First-principles data

At the r2SCAN level, an In atom (bonded to 6 O; 2.65 Å from the defect) at interstitial H (charge -1; as a hydroxyl; nearest metals In at 2.5 Å, In at 2.5 Å, In at 2.7 Å, Zn at 2.8 Å and Zn at 2.8 Å) in amorphous phase of InGaZnO4 (3 K/ps quench) (remark: not checked against measurements; a learned potential made the glass; it may ionize in a larger cell; metals trap two of the electrons, and in HSE06 such forms are almost never as stable as charge +1; includes a lasting rearrangement of the glass; without the cell's charged background, about 0.2 eV higher per unit of positive charge; with the core hole its sign may differ) shows an initial-state In 1s binding-energy shift (relative to its element's mean in the defect-free film) of 0.12 eV and an initial-state In 1s binding-energy shift (relative to the same atom without the defect) of -0.25 eV.

According to r2SCAN, H_O (one H on an O site) in amorphous In-Ga-Zn oxide with In:Ga:Zn = 1:2:1 (charge -1, with H bonded to Zn at 1.54 Å, Ga at 1.74 Å, and 2.28 Å from the nearest O) (remark: a learned potential made the glass; this method's wavenumbers just missed their lab check) has a highest harmonic wavenumber of H of 1933 cm-1 and a Bader charge of H of -0.39 e.

At the HSE06 on r2SCAN+rVV10 geometries level, wurtzite AlN with Gd on 8.33% of the cation sites ((0001) film at +2% biaxial strain, one quasi-random Al44Gd4N48 cell, uniform polarization reversal through the layered hexagonal structure) (remark: not checked against measurements) shows a switching barrier of 286.2 meV per formula unit.

At the r2SCAN+rVV10 level, a free-standing (11-20) film of 6 cation layers cut from α (corundum, R-3c) Al2O3 (indexed on a 4.8 × 4.8 × 13.0 Å cell, with 1 × (O added as a peroxide) on each face per 36 Å² cell) (remark: the same calculation in HSE06 missed its lab check; the k-mesh can miss a band edge) shows an ionisation energy (from the bulk band edge, mean of both faces) of 8.97 eV.

At the B3LYP-D4/C-PCM with no outer waters level, [TiO(H2O)5]2+ in water (octahedral, singlet) shows a bond length from Ti to oxo of 1.616 Å, a shortest bond length from Ti to water of 2.069 Å and a longest bond length from Ti to water of 2.309 Å.

According to r2SCAN+rVV10, the clean Ni(110) surface after uptake of 8.8 H atoms/nm² (0.68 nm² cell) (remark: its electronic state is in doubt) has a mean Bader charge before the modification (surface Ni bonded to 1 H of the added atoms) of -0.01 e, a mean Bader charge after the modification (surface Ni bonded to 1 H of the added atoms) of 0.10 e, a mean length of the intact back bonds to Ni before the modification (surface Ni bonded to 1 H of the added atoms) of 2.434 Å and a mean length of the intact back bonds to Ni after the modification (surface Ni bonded to 1 H of the added atoms) of 2.437 Å.

At the r2SCAN level, Ti substitution for W at the (114)[1-10] symmetric tilt GB in C11b-type WSi2 (substituting on the most compressed W site, one solute atom per 0.82 nm²) (remark: not checked against measurements) shows a segregation energy from a substitutional site in bulk WSi2 (negative if bound) of -0.15 eV.

At the r2SCAN ΔSCF on r2SCAN+rVV10 geometries level, a surface Mo atom (bonded to O, H and 10 Mo; 1.2 Å below the adsorbate-free surface's top heavy atom) beside the adsorbed product of the step MeOH → OMe* + H* (MeOH dissociates at a bond to H) on 0.5 ML O(3-fold hollow)/Mo(110)-(2×1) (coverage 0.89 per nm²) (remark: the product may have lower forms) shows a core-level Mo 3d5/2 binding energy (from the Fermi level, calibrated to one measured line) of 228.11 eV, a core-level Mo 3d5/2 binding-energy shift (relative to the substrate's own line) of 0.21 eV, an initial-state part of the Mo 3d5/2 shift (relative to the substrate's own line) of 0.31 eV and a final-state (screening) part of the Mo 3d5/2 shift (relative to the substrate's own line) of -0.10 eV.

According to ωB97M-V//ωB97X-D3(BJ), the gas-phase dissociative ionization e⁻ + SnMe3(OAc) → SnMe3⁺ + OAc + 2 e⁻ (remark: not checked against measurements) has a thermochemical threshold energy at 0 K of 10.52 eV.

At the r2SCAN level, Mg on Si's site next to Mg on Si's site in α-quartz SiO2 (P3221) (charge 0) shows a Bader charge of O (one atom 2.0 Å from the defect's centre) of -1.61 e, a Bader charge of O (one atom 2.1 Å from the defect's centre, the lower in value of 2 sorts there) of -1.61 e, a Bader charge of O (one atom 2.1 Å from the defect's centre, the higher in value of 2 sorts there) of -0.86 e, a Bader charge of O (one atom 2.5 Å from the defect's centre, the lower in value of 2 sorts there) of -1.57 e, a Bader charge of O (one atom 2.5 Å from the defect's centre, the higher in value of 2 sorts there) of -0.07 e and a Bader charge of O (one atom 2.7 Å from the defect's centre) of -1.59 e.

At the r2SCAN-D4//ωB97X-D3(BJ) level, Ru(C2H4)(CO) → Ru(C2H4) + CO (gas phase) (remark: not checked against measurements; a ground state's spin is unsure) shows a bond dissociation energy at 0 K of 2.32 eV.

According to r2SCAN, an O atom (bonded to 3 In and 1 Ga; 3.05 Å from the defect) at an O vacancy holding one H (charge +1; as H on metal; the missing O was bonded to 2 In and 1 Ga; nearest metals In at 1.9 Å, In at 2.1 Å, Ga at 2.6 Å, Ga at 3.1 Å and Ga at 3.3 Å) in amorphous In-Ga oxide (In:Ga = 2:1) (remark: such values missed their lab check; a learned potential made the glass) has a quadrupole coupling C_Q of ¹⁷O of -2.33 MHz and a field-gradient asymmetry η of 0.44.

At the PBEsol on rescaled r2SCAN geometries level, the Rh_Cu-O_i pair in Cu (Fm-3m) (108-site supercell, 4.06 Å apart, sharing 1 host neighbour, O beside 6 Cu) (remark: not checked against measurements) shows a binding energy (positive if they attract) of -0.008 eV.

According to rev-vdW-DF2//r2SCAN+rVV10, the reaction Hf(NMe2)4 → Hf(NMe2)3* + NMe2* (Hf(NMe2)4 = tetrakis(dimethylamido)hafnium) at a full inhibitor layer of isopropanol (bound by iPrOH → C3H7O* + ½ H2; 4.0 per nm²), less one molecule per cell, on clean (110) surface of tungsten (1.48 nm² cell) (remark: not checked against measurements; the inhibitors move aside, over an unknown barrier) has a transition-state energy (relative to the separated reactants) of 1.20 eV, an activation barrier (from the adsorbed state) of 1.80 eV and a shift of the transition-state energy by the inhibitor (inhibited less uninhibited surface, each at its best site) of 4.21 eV.

At the r2SCAN level, a native O interstitial in monoclinic HfO2 (P2_1/c) (charge 0, on the O site with 3 Hf at 2.04 to 2.14 Å) (remark: such values missed their lab check) shows an initial-state O 1s binding-energy shift from the perfect crystal (one atom 2.8 Å from the defect's centre) of 0.02 eV, an initial-state O 1s binding-energy shift from the perfect crystal (one atom 2.9 Å from the defect's centre) of -0.02 eV, an initial-state O 1s binding-energy shift from the perfect crystal (one atom 3.1 Å from the defect's centre) of 0.06 eV, an initial-state O 1s binding-energy shift from the perfect crystal (one atom 3.6 Å from the defect's centre) of -0.10 eV and an initial-state O 1s binding-energy shift from the perfect crystal (one atom 4.3 Å from the defect's centre) of 0.13 eV.

At the TASK level, a V_Si defect in the near-interface region of SiO2-on-Si0.75Ge0.25(001) with Si0.75Ge0.25 pseudomorphically strained to Si (8.9 Å into the Si0.75Ge0.25 from interface 2, at a site bonded to 1 Ge + 3 Si) (remark: one site in one model; a nearby site is lower; a lower state of another sort isn't counted; not converged with the cell's size; the same calculation in HSE06 missed its lab check) shows a transition level above valence band of Si0.75Ge0.25 (0/-1) of 0.20 eV and a transition level above valence band of Si0.75Ge0.25 (-1/-2) of 0.45 eV.

At the PBE0-D3(BJ)/SMD//B3LYP-D4 level, the [In(OH)3-OSi(OH)3]⁻ + HF2⁻ reaction (In–O bond cleavage, aqueous, cluster model of In silicate) (3 further explicit waters, etchant at 1 mol/L, a path on which the metal first binds the new group) (remark: this method missed its lab check; continuum solvation is poor at so high a charge; the metal has fewer neighbors than in many solids, so may react far more easily than its film; the metal may hold too few waters; ωB97M-V's barriers on metals are below measured ones; forms with a further bridge, which can be much lower, were left out) shows a Gibbs energy barrier at 25 °C (largest rise from the reactants or any minimum reached first) of 17.9 kJ/mol and a log10 of the Eyring rate per bond in s⁻¹ (25 °C, 1 mol/L of etchant) of 9.7.

According to harmonic transition-state theory on RPBE//rev-vdW-DF2, the formation of CN* and H* from HCN* on the Al/Ni-terminated NiAl(110) slab with Al(CH3) preadsorbed at a surface density of 7.5 nm⁻² (0.94 nm² cell) (remark: an adsorbed state may be short-lived; the barrier may be too high, as the path starts above the reactants' lowest state; the saddle has no imaginary mode on a rigid slab; the layer rearranges into a higher form than its reference, and a lower one may exist; may be too fast, as any rise to the separated fragments isn't counted; the reactant is unbound in this method, so this means little) has a log10 of the forward rate constant in s⁻¹ (200 °C) of -3.8, a log10 of the forward rate constant in s⁻¹ (300 °C) of -0.7 and a log10 of the forward rate constant in s⁻¹ (400 °C) of 1.5.

At the scalar-relativistic ωB97M-V level, the isolated neutral O–Hg diatomic system (lowest electronic state found, head-on collision, by centre-of-mass energy) (remark: not checked against measurements) shows a distance of closest approach (at 1 eV) of 1.652 Å, a distance of closest approach (at 3 eV) of 1.528 Å, a distance of closest approach (at 10 eV) of 1.353 Å, a distance of closest approach (at 30 eV) of 1.160 Å, a distance of closest approach (at 100 eV) of 0.923 Å and a distance of closest approach (at 300 eV) of 0.707 Å.

At the r2SCAN+rVV10 level, the band of the rock of SnH3 bonded to Ge (2 modes per cell) at the reacting site after the step SnH4(g) → SnH3* + H* (at the two atoms of one dimer (bare Ge and bare Ge)) on (001) face of silicon (2×1 structure, rest of the surface covered with H) (2.4 nm² cell) (remark: the product may have lower forms) shows a harmonic wavenumber (intensity-weighted mean) of 378 cm-1 and a harmonic wavenumber with D in place of H of 278 cm-1.

At the LAK on r2SCAN geometries level, an O atom (bonded to 3 In and 1 Zn; 3.10 Å from the defect) at an O vacancy holding two H (charge 0; as two H on metals; the missing O was bonded to 2 In and 2 Zn; nearest metals Zn at 2.0 Å, In at 2.1 Å, In at 2.2 Å, Zn at 2.5 Å and Zn at 3.4 Å) in amorphous multicomponent oxide with In, Ga and Zn cations in a mole ratio of 2:1:1 (remark: such values missed their lab check; a learned potential made the glass) shows a quadrupole coupling C_Q of ¹⁷O of 1.30 MHz.

According to ωB97M-V//ωB97X-D3(BJ), gaseous CH2SiMe3 (name: trimethylsilylmethyl radical) has a C 2p share of the orbital emptied by vertical ionization of 96 % and a root-mean-square radius of the orbital emptied by vertical ionization of 1.6 Å.

At the r2SCAN+rVV10//rev-vdW-DF2 level, Al(N(CH3)2)3F adsorbed on Al-terminated RuAl(100) (remark: the same calculation in rev-vdW-DF2 missed its lab check) shows a formation energy (against Al(s), CH4(g), NH3(g), HF(g) and H2(g)) of 0.22 eV.

According to RPBE on rescaled r2SCAN geometries, one nitrogen atom captured by a single vacancy in V (Im-3m) (vacancies in equilibrium, under 1 bar of N2, if no compound forms) (remark: not checked against measurements; run without spin, though r2SCAN would give the crystal moments; a site further from the vacancy may bind it more) has a log10 of the solubility in N atoms per host atom (100 °C) of -3.5, a log10 of the solubility in N atoms per host atom (400 °C) of -3.6 and a log10 of the solubility in N atoms per host atom (800 °C) of -3.6.